Computed values

formula	space group	theory	result
KHf3Te6	P-3m1, trigonal	G0W0 from r²SCAN	quasiparticle band narrowing at the Fermi energy (G₀W₀ on top of r²SCAN) -6 %; r2SCAN+G0W0 occupied QP bandwidth 6.20 eV; G0W0 quasiparticle weight at the Fermi level (r2SCAN starting point) 0.684
Bi25FeO40	P23, cubic	r²SCAN+U	density 9.12 g/cm^3; ΔE vs. competing phases 12 meV atom⁻¹